DFT results

transition-state theory on rev-vdW-DF2//r2SCAN+rVV10 gives bis(ethylcyclopentadienyl)ruthenium adsorbed on a full inhibitor layer of diethyl sulfide (bound by Et2S → C2H5S* + C2H5*; 2.2 per nm²) on pristine TiN(100) (1.78 nm² surface unit cell, gas-phase pressure of 10 Pa) (remark: not checked against measurements; with estimated vibrations) a log10(θ) at adsorption-desorption equilibrium for the intact molecule, 250 °C, reactions ignored of -7.5.
transition-state theory on optB88-vdW//r2SCAN+rVV10 predicts that bis(acetylacetonato)dioxomolybdenum adsorbed on a full inhibitor layer of butanethiol (bound by BuSH → C4H9S* + ½ H2; 6.1 per nm²), less one molecule per cell, on bare W(110) (1.48 nm² cell, gas at 10 Pa) (remark: not checked against measurements; the reference layer relaxed to a lower form; with estimated vibrations) has a log10(θ) at adsorption-desorption equilibrium for the intact molecule, 250 °C, reactions ignored of -4.5.
transition-state theory on ωB97M-V//r2SCAN+rVV10 gives tricarbonyl(trimethylenemethane)ruthenium adsorbed on α-cristobalite SiO2(101) with 4.9 single silanols per nm² (1.63 nm² cell, gas at 10 Pa) (remark: not checked against measurements) a log10(θ) at adsorption-desorption equilibrium for the intact molecule, 250 °C, reactions ignored of -7.9.
transition-state theory on r2SCAN+rVV10 gives Co(CO)3(NO) adsorbed on a full inhibitor layer of aniline (bound by aniline → C6H6N* + ½ H2; 5.4 per nm²) on bare copper(111) (1.48 nm² surface unit cell, gas-phase pressure of 10 Pa) (remark: not checked against measurements; with estimated vibrations) a log10(θ) at adsorption-desorption equilibrium for the intact molecule, 250 °C, reactions ignored of -10.8.
transition-state theory on HSE06-D3(BJ)//r2SCAN+rVV10 gives MoCl5 adsorbed on a full inhibitor layer of bis(dimethylamino)dimethylsilane (bound by SiMe2(NMe2)2 + H* → SiC4H12N* + C2H7N; 1.7 per nm²), less one molecule per cell, on amorphous HfO2 with 6.7 OH per nm² (1.19 nm² cell, gas at 10 Pa) (remark: not checked against measurements; its electronic state is in doubt; one patch of a glass that a learned potential made; with estimated vibrations) a log10(θ) at adsorption-desorption equilibrium for the intact molecule, 400 °C, reactions ignored of -7.1.
transition-state theory on rev-vdW-DF2//r2SCAN+rVV10 predicts that TaCl5 adsorbed on a full inhibitor layer of butanethiol (bound by BuSH → C4H9S* + ½ H2; 5.7 per nm²) on bare ruthenium(0001) (1.57 nm² surface unit cell, gas-phase pressure of 10 Pa) (remark: not checked against measurements; with estimated vibrations) has a log10(θ) at adsorption-desorption equilibrium for the intact molecule, 400 °C, reactions ignored of -9.3.
transition-state theory on HSE06-D3(BJ)//r2SCAN+rVV10 gives (benzene)(1,3-cyclohexadiene)ruthenium adsorbed on β-Si3N4(0001) surface terminated with 6.0 OH nm⁻² and 6.0 NH nm⁻² (1.50 nm² surface unit cell, gas-phase pressure of 10 Pa) (remark: not checked against measurements; the slab has a lower form) a log10(θ) at adsorption-desorption equilibrium for the intact molecule, 250 °C, reactions ignored of -7.5.